- α-aluminum(III) oxide (space group R-3c), germanium–zinc defect pair (Ge(Al)–Zn(Al)), charge +1, spin 1/2, about C1 symmetry, nucleus: Ge with 6 O at 1.81 to 1.96 Å, part of the defect, 3.22 Å from the atom with the most spin: DD-PBE0 on HSE06 geometries germanium-73 quadrupole coupling constant (QCC) 14.5 MHz, spin-up minus spin-down electron count in the atom's Voronoi cell -0.001 electrons
- GaN (gallium mononitride), germanium–manganese defect pair (Ge(Ga)–Mn(Ga)), charge 0, spin 5/2, about C1 symmetry, nucleus: Ge with 4 N at 1.83 to 1.89 Å, part of the defect, 3.21 Å from the atom with the most spin: r2SCAN on HSE06 geometries germanium-73 quadrupole coupling constant (QCC) 16.1 MHz, spin-up minus spin-down electron count in the atom's Voronoi cell 0.013 electrons
- argutite (germanium(IV) oxide), ruthenium atom occupying a germanium lattice site (Ru(Ge)), charge 0, spin 1, about D2h symmetry, nucleus: Ge with 6 O at 1.86 to 1.91 Å, 3.46 Å from the atom with the most spin, mean of 4 alike: HSE06 germanium-73 quadrupole coupling constant (QCC) 17.8 MHz, η 0.62, spin-up minus spin-down electron count in the atom's Voronoi cell 0.003 electrons, integrated s spin density inside the atomic PAW sphere 0.001 electrons, p contribution to the site's PAW-sphere spin magnetisation 0.001 electrons, integrated d spin density inside the atomic PAW sphere 0.001 electrons